Simulation summary

SiC (P6$_3$mc), selenium occupying the silicon site at a fault with the (4,1) stacking sequence on the (0001) plane, 4H stacking, Zhdanov numbers ordered toward the Si-polar face, net charge 0, vs. its bulk k site by HSE06 on r2SCAN geometries (VASP) (remark: not checked against measurements; a lower structure may be missing) -> site energy at 0.3 Å from the fault center toward the cation face (cubic stacking) 0.052 eV, relative defect energy ΔE at a cubic (k) site 2.2 Å from the fault mid-plane towards the anion-polar face 0.092 eV, relative defect energy ΔE at a cubic (k) site 4.7 Å from the fault mid-plane towards the anion-polar face -0.014 eV
Ge (Fd-3m), B on Ge's site at the extrinsic stacking fault on (111), charge -1, relative to its site in the bulk by HSE06 on r2SCAN geometries (VASP) (remark: not checked against measurements) -> segregation energy in a cubic-stacked layer 1.2 Å from the fault centre 0.021 eV, site energy at 2.0 Å from the fault center (hexagonal stacking) 0.064 eV, segregation energy in a cubic-stacked layer 5.3 Å from the fault centre 0.017 eV